Simulation summary

Calculations on cyclo[CH₂CH₂CH₂CH₂CH₂]* → cyclo[CH₂CH₂CH₂CH₂CH]* + H* on the Al-terminated (110) surface of Al₃Ti with harmonic transition-state theory on r²SCAN+rVV10//rev-vdW-DF2 (remark: the same calculation in rev-vdW-DF2 missed its lab check on barriers) yield a log10 k_fwd (s⁻¹) at 200 °C of -2.7, a log10 k_fwd (s⁻¹) at 300 °C of -0.2, a log10 k_fwd (s⁻¹) at 400 °C of 1.6, a log10 of the reverse rate constant in s⁻¹ at 300 °C, per site at unit coverages of 5.0 and a log10 of the reactive sticking probability at 300 °C of -12.9.
With harmonic transition-state theory on rev-vdW-DF2, we obtain for NHNH(a) → 2 NH(a) over the Hf/N-terminated HfN(100) facet (remark: this method missed its lab check on barriers; the program warned about an electronic state) a log10 k_fwd (s⁻¹) at 200 °C of 2.0, a log10 k_fwd (s⁻¹) at 300 °C of 3.9, a log10 k_fwd (s⁻¹) at 400 °C of 5.3, a log10 of the reverse rate constant in s⁻¹ at 300 °C, per site at unit coverages of -1.3 and a log10 of the reactive sticking probability at 300 °C of 0.0.
With harmonic transition-state theory on RPBE//rev-vdW-DF2, we obtain for the surface reaction MoF(ads) → Mo(ads) + F(ads) on Mo(111) a log10 k_fwd (s⁻¹) at 200 °C of 8.5, a log10 k_fwd (s⁻¹) at 300 °C of 9.2, a log10 k_fwd (s⁻¹) at 400 °C of 9.8 and a log10 of the reverse rate constant in s⁻¹ at 300 °C, per site at unit coverages of 10.5.
With harmonic transition-state theory on RPBE//rev-vdW-DF2, we obtain for the reaction Al(N(CH3)3)* → Al* + N(CH3)3* on Al/Ir-terminated IrAl(110) a log10 k_fwd (s⁻¹) at 200 °C of 1.8, a log10 k_fwd (s⁻¹) at 300 °C of 3.9, a log10 k_fwd (s⁻¹) at 400 °C of 5.3 and a log10 of the reverse rate constant in s⁻¹ at 300 °C, per site at unit coverages of 11.1.